The (100) surface of MgZn4S4Se (Imm2) (5.8 Å film) was studied in DFT (r2SCAN), where its ionization energy equals 5.86 eV.

Within rVV10, Sᵢ⁰ in Hf₃ZrS₅Te₃ (#156) (48-atom supercell, referenced to the pure elements) is found to have a defect formation energy of 1.10 eV.

Within hybrid DFT (HSE06), Cu_Zn (site 1 of 4) in Ta₃MoZn₈ (#156) (1/24 substitution) is found to have a density of states within about 0.4 eV of the Fermi level of 0.287 states/eV per atom.

the (110) La₂NiSn₄ surface (#38) (8.0 Å thin film) was studied in hybrid DFT (HSE06), where its computed band gap equals 0.00 eV.

Within hybrid DFT (HSE06), Na_Mg in MgVO₃ (#63) (1/6 substitution) (remark: doubtful: the result may owe much to the strain of another method's geometry) is found to have a computed widest gap near the Fermi level of 1.193 eV and a computed gap between filled and empty levels of 1.135 eV.

the (001) PdCu₂ surface (#139) (13.4 Å thin film) was studied in DFT (r2SCAN), where its surface energy equals 1.86 J/m2.

Within DFT (r2SCAN), the (010) W₂GeSi₃ surface (#71) (7.9 Å thin film) is found to have a mean distance to the nearest neighbour of 2.539 Å, a distance between the film's outermost nuclei of 7.084 Å and a shortest distance between two atoms of 2.444 Å.

SrPdIn₄ (#11) was studied in r2SCAN+rVV10, where its density of states within about 0.4 eV of the Fermi level equals 0.367 states/eV per atom.

Mg_Al⁰ in NaMg₂AlS₄ (#121) (64-atom supercell, referenced to the pure elements) was studied in PBEsol+D3 (remark: doubtful: it includes the strain energy of another functional's geometry), where its defect formation energy equals 1.97 eV.

Y2ScAu2 (P4/mbm) was studied in HSE12, where its computed band gap equals 0.00 eV.

Within r2SCAN+SOC, Hf_Y (8-fold site) in Y₅Ge₃ (#193) (1/20 substitution) is found to have a density of states within about 0.4 eV of the Fermi level of 0.566 states/eV per atom.

the (001) LaGa₃ surface (#12) (20.8 Å thin film) was studied in HSEsol, where its work function equals 4.00 eV.

Within r2SCAN+SOC, the (010) PdAuBi₄ surface (#14) (10.2 Å thin film) is found to have a density of states within about 0.2 eV of the Fermi level of 0.427 states/eV per atom.

MgZr3Ir2NiAlGa (Pm) was studied in DFT (r2SCAN), where its density equals 9.007 g/cm³, its mean distance to the nearest neighbour equals 2.614 Å, its β of the conventional cell equals 119.8 °, its mean distance from Al to its 2 nearest neighbours equals 2.428 Å and its mean distance from Ga to its 2 nearest neighbours equals 2.441 Å.

TlAlMo2O8 (P-3m1) was studied in hybrid DFT (HSE06), where its computed widest gap near the Fermi level equals 5.567 eV and its computed gap between filled and empty levels equals 5.567 eV.

Se_P in ZnGePAs (#24) (1/8 substitution) was studied in DFT (r2SCAN), where its lattice constant a equals 5.591 Å, its lattice constant b equals 5.574 Å, its lattice constant c equals 11.05 Å, its mean distance from the doped site to its 4 nearest neighbours equals 2.531 Å and its change in volume per atom equals 1.677 %.

As_Se (next to 1 Ga and 3 V) in V₃CoGaSe₈ (#160) (1/16 substitution) was studied in MS-PBEl (remark: doubtful: the average over energy may be far from the value at the Fermi level itself, and can even change the other way), where its density of states within about 0.4 eV of the Fermi level equals 0.270 states/eV per atom and its spin polarisation near the Fermi level equals 57.12 %.

Within DFT (r2SCAN), Mg₂Rh₅B₄ (#69) is found to have a lattice constant a of 5.391 Å, a lattice constant b of 9.396 Å and a lattice constant c of 11.13 Å.

Within DFT (PBEsol), the (100) Pd₄Au₄Bi surface (#139) (8.7 Å thin film) is found to have a work function of 4.79 eV.

MgTi₅N₆ (#12) was studied in hybrid DFT (HSE06), where its density of states within about 0.4 eV of the Fermi level equals 0.237 states/eV per atom.

CsHgInCl₆ (#149) was studied in HISS (remark: doubtful), where its hole mass (harmonic mean over directions) equals 4.159 m_e.

Zr_Hf in HfTa₃C₂ (#164) (1/6 substitution) was studied in r2SCAN+SOC, where its density of states within about 0.4 eV of the Fermi level equals 0.464 states/eV per atom.

the (110) AgCu surface (#123) (6.1 Å thin film) was studied in hybrid DFT (HSE06) (remark: doubtful: it includes the strain energy of another functional's geometry), where its surface energy equals 1.01 J/m2.

Ru7Co (P-6m2) was studied in hybrid DFT (HSE06), where its density of states within about 0.4 eV of the Fermi level equals 0.658 states/eV per atom, its spin polarisation near the Fermi level equals -5.19 % and its largest spin moment on one atom equals 2.178 μB.